## SrCaH4 in Pmc21
PET-MAD-S 1.6 (machine-learned potential) results
shear modulus (Hill average): 32.17 GPa
Young's modulus (Hill average): 77.03 GPa
Poisson's ratio (Hill average): 0.197
longitudinal speed of sound in a polycrystal: 5.578 km/s
transverse speed of sound in a polycrystal: 3.426 km/s
elastic Debye temperature: 475.1 K

## HfSiC2 in P3m1
PET-OMat-S (machine-learned potential) results
shear modulus (Hill average): 46.08 GPa
Young's modulus (Hill average): 126.4 GPa
elastic constant C11: 285.8 GPa
elastic constant C12: 96.19 GPa
elastic constant C13: 94.63 GPa
elastic constant C33: 334.0 GPa

## MnSiSb2 in P3m1
MACE-MPA-0 (machine-learned potential) results
remark: doubtful: it relaxed to a cell whose proportions differ from the given one's by over 8%
shear modulus (Hill average): 6.41 GPa
Young's modulus (Hill average): 18.13 GPa
elastic constant C11: 37.90 GPa
elastic constant C12: 30.27 GPa
elastic constant C13: 33.34 GPa
elastic constant C33: 67.01 GPa

## PdSSe in P2₁3
SevenNet-0 (machine-learned potential) results
shear modulus (Hill average): 7.12 GPa
Young's modulus (Hill average): 20.73 GPa
highest zone-centre vibration of the computed cell: 233.5 cm⁻¹
Poisson's ratio (Hill average): 0.457
longitudinal speed of sound in a polycrystal: 3.738 km/s
transverse speed of sound in a polycrystal: 1.053 km/s